interstitial hydrogen in amorphous indium hafnium oxide (In:Hf = 5:1), mean value over the sites by HSE06 (remark: a learned potential made the glass; not checked against measurements; some of its traps are shallow in r2SCAN, and may ionise in a larger cell) -> energy as a hydroxyl beside two trapped electrons less that as a hydride (charge -1) -0.46 eV
interstitial hydrogen in amorphous indium tungsten oxide (In:W = 5:1), mean value over the sites by r²SCAN (remark: a learned potential made the glass; not checked against measurements) -> energy as a hydroxyl beside two trapped electrons less that as a hydride (charge -1) -0.72 eV
hydrogen interstitial (H_i) in a-Ga-Sn-Zn-O with Ga:Sn:Zn = 1:2:4, mean value over the sites by HSE06 (relaxed in HSE06) (remark: a learned potential made the glass; not checked against measurements) -> energy as a hydroxyl beside two trapped electrons less that as a hydride (charge -1) -1.10 eV